With rev-vdW-DF2, we obtain for CH3CH2OH on PF3-precovered Mo(110) (3.6 PF3/nm²) (1.12 nm² cell) a shortest bond from adsorbate O to surface Mo of 2.35 Å, a C-H bond length within the adsorbate of 1.10 Å, a C-C bond length within the adsorbate of 1.51 Å, a C-O bond length within the adsorbate of 1.50 Å and a O-H bond length within the adsorbate of 0.99 Å. Calculations on near-interface O interstitial in the o-Hf0.5Zr0.5O2(100)/a-SiO2 stack (5.6 Å into the orthorhombic Hf0.5Zr0.5O2 from interface 2, bonded to 2 Hf + 1 O at charge 0, bonded to 2 Hf + 1 Zr at charge -2) with HSE06 hybrid DFT (remark: one site in one model) yield a net spin moment (charge state -2) of 0.00 μB, a length of the O atom's shortest bond, to Hf (charge state -2) of 2.064 Å and an intrinsic atomic orbital (IAO) charge of the O atom (charge state -2) of -0.75 e. Calculations on Sb randomly substituted for Rh in rhodium (space group Fm-3m) (2.9 per 100 lattice sites) with DFT (PBEsol) yield a density of 12.6 g/cm³ and a volume change from the perfect crystal with as many sites (uncertain by 0.5 points or more) of 1.3 %. Calculations on Si–O bond scission in Si(OSiH3)(OH)2-OSiH3, a molecular model of SiO2, via acidic hydrolysis with H3O⁺ in water (4 further explicit waters, etchant at 1 mol/L, associative path) with ωB97M-V/C-PCM//B3LYP-D4 (remark: this method missed its lab check; in ωB97M-V/SMD it lies below a neighboring minimum, so is no barrier from that side; probably too high, as the hydronium must stay beside the bond) yield a Gibbs energy of the first transition state relative to the separated reactants (Si-O forms, 25 °C) of 70.7 kJ/mol, a Gibbs energy of the second transition state relative to the separated reactants (H transfer, 25 °C) of 73.9 kJ/mol and a Gibbs energy of the third transition state relative to the separated reactants (Si-O breaks and 2 H transfers, 25 °C) of 80.5 kJ/mol. Calculations on Si-N cleavage by F⁻(aq) + NH4⁺(aq) in Si(OH)F2-NHSiH3 (SiN cluster model) (3 further explicit waters, etchant at 1 mol/L, its parts already together, associative path) with ωB97M-V/C-PCM//B3LYP-D4 (remark: this method missed its lab check; ωB97M-V's Si-N barriers are far below those from measured etch rates) yield a Gibbs energy barrier at 25 °C (largest rise from the reactants or any minimum reached first) of 44.8 kJ/mol and a log10 of the Eyring rate per bond in s⁻¹ (25 °C, 1 mol/L of preassociated etchant) of 4.9. With r²SCAN on HSE06 geometries, we obtain for substitutional ruthenium on the indium site (RuIn) in bixbyite indium oxide (space group Ia-3) (charge +1, spin 1, on the In site with 6 O at a mean 2.18 Å, about Ci symmetry, nucleus: In with 6 O at 2.12 to 2.30 Å, 3.34 Å from the atom with the most spin, mean of 2 alike) (remark: the isotropic part lacks core polarization) an isotropic ¹¹⁵In hyperfine coupling a of 85.0 MHz and an axial ¹¹⁵In hyperfine coupling b (A∥ = a + 2b) of 3.24 MHz. With RPBE//r²SCAN+rVV10, we obtain for the reaction Hf* + 4 Cl* + 2 iPrOH(g) → Hf vacancy + HfCl2(OiPr)2(g) + 2 HCl(g) at a top Hf atom (originally bonded to 4 O and 3 Cl) on chlorinated (-111) facet of m-HfO2 carrying 9.2 Cl per square nanometre (1.31 nm² cell) (remark: r2SCAN+rVV10 missed its lab check on which materials etch; includes the strain of a crowded layer; may include a rearrangement of the surface) an overall reaction energy per atom removed of -2.12 eV. Calculations on the aqueous cleavage of the Ge-O bond of Ge(OH)3-OGe(OH)3 (a cluster model of GeO2) by oxalic acid (3 further explicit waters, etchant at 1 mol/L, associative path) with r²SCAN-D4/SMD//B3LYP-D4 (remark: this method missed its lab check; in ωB97M-V/SMD it lies below a neighboring minimum, so is no barrier from that side) yield a Gibbs energy of the second transition state relative to the separated reactants (H transfer, 25 °C) of 18.6 kJ/mol. Calculations on a bilayer of GaSe-type Ga2SSe (S-Ga-Ga-Se from the bottom) on GaSe in AbbA CbbC stacking (sites lettered from the bottom, anions in capitals, strained to a common lattice) with DFT-LDA (remark: not checked against measurements) yield an energy relative to AbbA BaaB stacking of -0.67 meV per unit cell, an interlayer spacing between the facing atomic planes of 3.005 Å, an electrostatic potential step (vacuum above minus below) of 196.6 mV, an interlayer shear mode of rigid layers of 15.7 cm-1 and an interlayer breathing mode of rigid layers of 24.4 cm-1. Calculations on a freestanding anatase-phase (I41/amd) TiO2 nanosheet with (101) faces and 6 cation layers (2×1 cell, bare, doped with 1 Zr for Ti per 39 Å² cell, dopants in the outermost cation layer) with LDA on r²SCAN+rVV10 geometries (remark: not checked against measurements) yield a solution energy (taking up monoclinic ZrO2 and giving off rutile TiO2) of 0.451 eV per Zr and a change on doping in the vacuum-level step (face near the dopants minus far face) of 0.14 eV. With r2SCAN meta-GGA, we obtain for La on Hf's site next to N on O's site in HfZrO4 (space group Pc) (an ordered alloy, in its lowest form at each charge) (remark: not checked against measurements) a relaxation volume (charge +2, Fermi level at the valence band top) of 17.5 Å³, a relaxation volume (charge +2, Fermi level at the conduction band bottom) of 21.7 Å³, a slope of the formation energy with tensile biaxial strain in the (001) plane (charge +2, Fermi level at the valence band top) of -381 meV/% and a slope of the formation energy with tensile strain under uniaxial stress along [100] (charge +2, Fermi level at the valence band top) of -165 meV/%. With LAK on r²SCAN geometries, we obtain for a Zn atom (bonded to 5 O at 1.96 to 2.27 Å) in amorphous oxide with a metal composition of In:Ga:Zn = 3:2:1 (defect-free, quenched sample 3) (remark: such values missed their lab check; a learned potential made the glass) a quadrupole coupling C_Q of ⁶⁷Zn of -19.7 MHz.